Computed values

MgO, $\mathrm{V_{O}}$-mediated $\mathrm{C_{O}}$ diffusion, path: the lowest for long-range travel, charge 0 by r2SCAN (remark: a change of spin could lower the barrier; the supercell may bias an open shell's anisotropy; not checked against measurements) => migration barrier at a hydrostatic volumetric strain of -1.5% 4.119 eV, migration barrier at a hydrostatic volumetric strain of +1.5% 3.842 eV, lowest migration barrier over all orientations under -2% biaxial strain in the (001) plane 4.165 eV, lowest migration barrier over all orientations under +2% biaxial strain in the (001) plane 3.635 eV, minimum hopping barrier among orientations at ε = -1% under uniaxial stress σ ∥ [110] 4.016 eV, minimum hopping barrier among orientations at ε = +1% under uniaxial stress σ ∥ [110] 3.862 eV
cubic C (space group No. 227), $\mathrm{Br_{i}}$ migration, path: the lowest for long-range travel, charge -1 by r2SCAN (remark: depends on the cell's size; a rival form or path lies close; this method missed its lab check) => migration barrier at a hydrostatic volumetric strain of -1.5% 5.871 eV, migration barrier at a hydrostatic volumetric strain of +1.5% 6.002 eV, lowest migration barrier over all orientations under -2% biaxial strain in the (001) plane 5.064 eV, lowest migration barrier over all orientations under +2% biaxial strain in the (001) plane 5.855 eV, minimum hopping barrier among orientations at ε = -1% under uniaxial stress σ ∥ [110] 5.669 eV, minimum hopping barrier among orientations at ε = +1% under uniaxial stress σ ∥ [110] 6.070 eV
GaAs, $\mathrm{B_{i}}$ migration, path: the lowest for long-range travel, charge -1 by r2SCAN (remark: a rival form or path lies close; this method missed its lab check) => migration barrier at a hydrostatic volumetric strain of -1.5% 0.936 eV, migration barrier at a hydrostatic volumetric strain of +1.5% 0.911 eV, lowest migration barrier over all orientations under -2% biaxial strain in the (001) plane 1.193 eV, lowest migration barrier over all orientations under +2% biaxial strain in the (001) plane 1.023 eV, minimum hopping barrier among orientations at ε = -1% under uniaxial stress σ ∥ [110] 1.008 eV, minimum hopping barrier among orientations at ε = +1% under uniaxial stress σ ∥ [110] 0.942 eV
4H-SiC, $\mathrm{V_{Si}}$-mediated $\mathrm{P_{Si}}$ diffusion, path: the lowest for long-range travel within one plane, charge -2 by r2SCAN (remark: a rival form or path lies close; the supercell may bias an open shell's anisotropy; not checked against measurements) => migration barrier at a hydrostatic volumetric strain of -1.5% 3.400 eV, migration barrier at a hydrostatic volumetric strain of +1.5% 3.423 eV, hopping barrier for (001) biaxial strain of -2% 3.303 eV, hopping barrier for (001) biaxial strain of +2% 3.452 eV, minimum hopping barrier among orientations at ε = -1% under uniaxial stress σ ∥ [100] 3.303 eV, minimum hopping barrier among orientations at ε = +1% under uniaxial stress σ ∥ [100] 3.407 eV
AlN, $\mathrm{Ge_{i}}$ migration, path: the lowest for long-range travel within one plane, charge 0 by r2SCAN (remark: a rival form or path lies close; not checked against measurements) => migration barrier at a hydrostatic volumetric strain of -1.5% 1.112 eV, migration barrier at a hydrostatic volumetric strain of +1.5% 1.126 eV, hopping barrier for (001) biaxial strain of -2% 1.090 eV, hopping barrier for (001) biaxial strain of +2% 1.204 eV, minimum hopping barrier among orientations at ε = -1% under uniaxial stress σ ∥ [100] 0.987 eV, minimum hopping barrier among orientations at ε = +1% under uniaxial stress σ ∥ [100] 1.068 eV
beta-Si$_3$N$_4$ (space group No. 176), $\mathrm{Sn_{i}}$ migration, path: the lowest for long-range travel along one line, charge +2 by r2SCAN (remark: not checked against measurements) => migration barrier at a hydrostatic volumetric strain of -1.5% 0.087 eV, migration barrier at a hydrostatic volumetric strain of +1.5% 0.077 eV, hopping barrier for (001) biaxial strain of -2% 0.107 eV, hopping barrier for (001) biaxial strain of +2% 0.062 eV, hopping barrier at ε = -1% under uniaxial stress σ ∥ [100] 0.086 eV, hopping barrier at ε = +1% under uniaxial stress σ ∥ [100] 0.079 eV
beta-Ga$_2$O$_3$, $\mathrm{Sb_{i}}$ migration, path: the lowest for long-range travel along one line, charge +3 by r2SCAN (remark: a rival form or path lies close; not checked against measurements) => migration barrier at a hydrostatic volumetric strain of -1.5% 1.142 eV, migration barrier at a hydrostatic volumetric strain of +1.5% 0.827 eV, hopping barrier for (001) biaxial strain of +2% 0.418 eV, hopping barrier at ε = -1% under uniaxial stress σ ∥ [100] 1.117 eV, hopping barrier at ε = +1% under uniaxial stress σ ∥ [100] 0.852 eV
corundum (Al$_2$O$_3$), $\mathrm{S_{i}}$ migration, path: the lowest for long-range travel, charge +2 by r2SCAN (remark: a rival form or path lies close; not checked against measurements) => migration barrier at a hydrostatic volumetric strain of -1.5% 2.373 eV, migration barrier at a hydrostatic volumetric strain of +1.5% 2.235 eV, hopping barrier for (001) biaxial strain of -2% 2.337 eV, minimum hopping barrier among orientations at ε = -1% under uniaxial stress σ ∥ [100] 2.196 eV, minimum hopping barrier among orientations at ε = +1% under uniaxial stress σ ∥ [100] 2.210 eV
Cu, $\mathrm{V_{Cu}}$-mediated $\mathrm{Zn_{Cu}}$ diffusion, path: the lowest for long-range travel by PBEsol (remark: a rival form or path lies close; this method missed its lab check) => migration barrier at a hydrostatic volumetric strain of -1.5% 0.844 eV, migration barrier at a hydrostatic volumetric strain of +1.5% 0.795 eV, lowest migration barrier over all orientations under -2% biaxial strain in the (111) plane 0.859 eV, lowest migration barrier over all orientations under +2% biaxial strain in the (111) plane 0.762 eV, minimum hopping barrier among orientations at ε = -1% under uniaxial stress σ ∥ [100] 0.791 eV, minimum hopping barrier among orientations at ε = +1% under uniaxial stress σ ∥ [100] 0.763 eV
zinc-blende SiGe, $\mathrm{Pd_{i}}$ migration, an ordered alloy, path: the lowest for long-range travel, charge 0 by r2SCAN (remark: not checked against measurements) => migration barrier at a hydrostatic volumetric strain of -1.5% 0.310 eV, migration barrier at a hydrostatic volumetric strain of +1.5% 0.319 eV, lowest migration barrier over all orientations under -2% biaxial strain in the (001) plane 0.298 eV, lowest migration barrier over all orientations under +2% biaxial strain in the (001) plane 0.314 eV, minimum hopping barrier among orientations at ε = -1% under uniaxial stress σ ∥ [110] 0.298 eV, minimum hopping barrier among orientations at ε = +1% under uniaxial stress σ ∥ [110] 0.304 eV
CuAu-type GaInAs$_2$, $\mathrm{Ag_{i}}$ migration, an ordered alloy, path: the lowest for long-range travel, charge +1 by r2SCAN (remark: a rival form or path lies close; not checked against measurements) => migration barrier at a hydrostatic volumetric strain of -1.5% 0.339 eV, migration barrier at a hydrostatic volumetric strain of +1.5% 0.300 eV, hopping barrier for (001) biaxial strain of -2% 0.346 eV, hopping barrier for (001) biaxial strain of +2% 0.297 eV, minimum hopping barrier among orientations at ε = -1%, uniaxial stress σ ∥ [100] (indices of the tetragonal cell) 0.307 eV, minimum hopping barrier among orientations at ε = +1%, uniaxial stress σ ∥ [100] (indices of the tetragonal cell) 0.296 eV